DFT results

## diamond cubic Si, nearest-neighbor Au$_{Si}$–Al$_{Si}$ pair, charge +1, spin 1/2, about Cs symmetry, nucleus: Si with 3 Si at 2.34 to 2.36 Å and 1 Al at 2.42 Å, 6.13 Å from the atom with the most spin
r²SCAN on HSE06 geometries results
remark: the isotropic part lacks core polarization
isotropic ²⁹Si hyperfine parameter A$_{iso}$: -19.5 MHz
axial component b of the ²⁹Si hyperfine tensor (A∥ = a + 2b): -5.77 MHz

## 3C-SiC in F-43m, nearest-neighbor H$_{i}$–V$_{C}$ pair, 3C polytype, charge 0, spin 1/2, about C2v symmetry, nucleus: Si with 4 C at 1.89 Å, 3.01 Å from the atom with the most spin, mean of 2 alike
HSE results
remark: the isotropic part lacks core polarization
isotropic ²⁹Si hyperfine parameter A$_{iso}$: -21.5 MHz
axial component b of the ²⁹Si hyperfine tensor (A∥ = a + 2b): -2.19 MHz

## beta-Si$_3$N$_4$ in P6$_3$/m, nearest-neighbor C$_{Si}$–Al$_{Si}$ pair, charge 0, spin 1/2, about C1 symmetry, nucleus: Si with 4 N at 1.72 to 1.74 Å, 1.72 Å from the atom with the most spin, the higher in isotropic coupling's size of 2 such
DD-PBE0 on HSE06 geometries results
remark: the isotropic part lacks core polarization
isotropic ²⁹Si hyperfine parameter A$_{iso}$: 31.2 MHz
axial component b of the ²⁹Si hyperfine tensor (A∥ = a + 2b): 0.62 MHz